With DFT-PBEsol, we obtain for a (11-20)-oriented surface of AuCd (P-6m2, #187) (10.6 Å film) a near-Fermi-level density of states (DOS, window half-width ≈ 0.2 eV) of 0.335 states/eV per atom.
Calculations on SrNi2Ge2 (I4/mmm, #139) with optB88-vdW yield a near-Fermi-level density of states (DOS, window half-width ≈ 0.2 eV) of 0.629 states/eV per atom.
With DFT-PBE, we obtain for a (010)-oriented surface of ReCoP (Pnma, #62) (7.6 Å film) a near-Fermi-level density of states (DOS, window half-width ≈ 0.2 eV) of 0.937 states/eV per atom.
Calculations on a (110) film of CdSe (about 8 Å thick) with DFT-PBE yield a near-Fermi-level density of states (DOS, window half-width ≈ 0.2 eV) of 0.070 states/eV per atom.